Simulation summary

Al<sub>16</sub>SiSb<sub>15</sub> [I-43m]; r2SCAN, quasi-harmonic to first order; r2SCAN-calculated average linear thermal expansivity at T = 300 K 4.7 ppm/K; r2SCAN average linear TEC in the range 300–1000 K 5.5 ppm/K; mode-averaged Grüneisen parameter at 300 K calculated with the r²SCAN functional 0.60; (∂P/∂T)_V at 300 K (r2SCAN) 0.78 MPa/K